Computed values

Formula & Case & Functional & Remark & Isotropic part of the ⁷⁵As hyperfine interaction [MHz] & Axial component T of the As-75 hyperfine tensor (A∥ = a_iso + 2T) [MHz] \\
\hline
ZB GaAs & Ga_As, charge -1, spin 1/2, about C3v symmetry, nucleus: As with 4 Ga at 2.45 Å, 7.96 Å from the atom with the most spin, mean of 3 alike & HSE & the isotropic part lacks core polarization; in a test radical the isotropic part was over 25% off the all-electron value & 4.97 & 3.00 \\